Calculated properties

Calculations on the reaction Ni(CH3N(CH3)CH2C(CH3)O)(dmap)* → Ni(dmap)* + CH3N(CH3)CH2C(CH3)O* on Al-terminated NiAl(100) (dmap: 1-dimethylamino-2-propoxide) with r2SCAN+rVV10//rev-vdW-DF2 (remark: this method puts whole depositions too far uphill; close to its periodic image, so may depend on the cell's size) yield a ΔE_rxn (species adsorbed separately) of -1.08 eV.
With HSE06-D3(BJ)//r2SCAN+rVV10, we obtain for the etch step (*N)2(*NH)Si(CH3) + HCl(g) → (*N)2(*NH)SiCl + CH4(g) (HCl replacing CH3) on (0001) surface of β-Si3N4 terminated by NH2 (6.0 nm⁻²) and NH (6.0 nm⁻²) (1.50 nm² cell) (remark: not checked against measurements) a ΣE(isolated products) − ΣE(isolated reactants) of -1.27 eV, an adsorbed product complex energy with respect to the isolated reactants of -1.42 eV and an E_des of the gaseous product of 0.15 eV.
Calculations on the reaction CH3CHNCH3* → CH3CNCH3* + H* on Al/Cu-terminated θ-CuAl2(101) with rev-vdW-DF2 (remark: not checked against measurements) yield a ΔE_rxn (species adsorbed separately) of 0.16 eV.
Calculations on SiHI2* → SiHI* + I* on Co/Si-terminated CoSi2(110) with r2SCAN+rVV10//rev-vdW-DF2 (remark: not checked against measurements) yield a ΔE_rxn (species adsorbed separately) of -0.37 eV.
With optB88-vdW//rev-vdW-DF2, we obtain for the reaction cyclo[C(CH3)(SiI3)CHCHCHCH]* → (MeCp)* + SiI3* on Si-terminated HfSi(210) (axes b < c < a) (remark: not checked against measurements; an adsorbate has partly split) a ΔE_rxn (species adsorbed separately) of -1.91 eV.
With HSE06-D3(BJ)//r2SCAN+rVV10, we obtain for the etch step (*Si)(*SiH)Si(OH)2 + H2O2(g) → (*Si)Si(OH)3 + *SiH(OH) (H2O2 breaking the Si-Si chain bond; once the site has reacted with 1 H2O) on Si(110):H (1 H per top Si) (1.25 nm² cell) (remark: not checked against measurements) a ΔE (separated reactants → product) of -4.49 eV and a reaction energy ΔE at the best site identified (product minus isolated reactants) of -4.66 eV.
Calculations on the etch step XeF2(g) → 2 F (each on 1 Ru) + Xe (near the surface, with no covalent bond to it) (XeF2 breaking its Xe-F bond) on bare RuO2(110) (1.18 nm² cell) with rev-vdW-DF2//r2SCAN+rVV10 (remark: not checked against measurements; its electronic state is in doubt; r2SCAN+rVV10's magnetism here may be an artefact) yield a ΔE_rxn (separated reactants → product) of -4.94 eV.
With r2SCAN+rVV10, we obtain for the etch step (*Sb)2(*SbH)GaBr → the surface without it + GaBr(g) (GaBr leaving; once the site has reacted with 1 HBr) on bare GaSb(110) (1.58 nm² cell) (remark: not checked against measurements; it's only for a move to another site) a reaction energy excluding product desorption of 1.09 eV.